DFT results

According to r2SCAN+rVV10, the NaBiSe2 (21-34) surface (R-3m, no. 166) has a surface energy of 0.49 J/m2.
At the r2SCAN level, the Gd2Fe12P7 (2 0 -1) surface (Pm, no. 6) shows a surface energy of 1.69 J/m2.
At the r2SCAN+rVV10 level, the Cs2AgNdBr6 (3 3 1) surface (Fm-3m, no. 225) shows a surface energy of 0.29 J/m2.
According to r2SCAN, the Al2SiTe (1 1 0) surface (Pna2_1, no. 33) has a surface energy of 0.63 J/m2.